DFT results

PW91 predicts that a two-dimensional structure of gallium monotelluride has an ionization potential (IP) of 5.35 eV.

PBE gives a two-dimensional structure of diindium trisulfide an ionization potential (IP) of 6.87 eV.

PBEsol predicts that a two-dimensional structure of MoWSe<sub>4</sub> (uniaxial strain ε<sub>yy</sub> = +1.5%, y in-plane and ⊥ shortest lattice vector) has an ionization potential (IP) of 5.28 eV.

PBE predicts that a two-dimensional structure of indium(II) sulfide has an ionization potential (IP) of 6.36 eV.

HSE06 gives a two-dimensional structure of PtSnS<sub>2</sub>Te<sub>2</sub> (remark: doubtful) an ionization potential (IP) of 4.69 eV.

PBE+D3(BJ) predicts that a two-dimensional structure of InSbSeTe<sub>2</sub> (remark: doubtful) has an ionization potential (IP) of 5.15 eV.

PBEsol predicts that a two-dimensional structure of SnGeO<sub>2</sub> has an ionization potential (IP) of 5.47 eV.

PBEsol+SOC gives a two-dimensional structure of Al<sub>2</sub>SeS an ionization potential (IP) of 6.03 eV.

HSE06@PBE predicts that a two-dimensional structure of BiCdS<sub>2</sub>Cl has an ionization potential (IP) of 6.52 eV.

LDA predicts that a two-dimensional structure of ScBCO (remark: doubtful) has an ionization potential (IP) of 5.07 eV.

HSEsol predicts that a sheet of ScSnSbS4 (remark: doubtful) has an ionization potential (IP) of 5.62 eV.

PBEsol predicts that a two-dimensional crystal of GeBiSbTe4 (remark: doubtful) has an ionization potential (IP) of 4.98 eV.

HSE06@PBE gives a sheet of Ge4NBr4Cl (remark: doubtful) an ionization potential (IP) of 6.25 eV.

HSE06@PBE gives a two-dimensional structure of diantimony tritelluride (-1% equibiaxial in-plane strain) an ionization potential (IP) of 4.74 eV.

HSE06 gives a two-dimensional structure of tungsten(IV) sulfide (+0.5% uniaxial strain along the shortest lattice vector) an ionization potential (IP) of 6.10 eV.

PBE+D3(BJ) gives a two-dimensional structure of plumbous iodide (+2% equibiaxial in-plane strain) an ionization potential (IP) of 6.50 eV.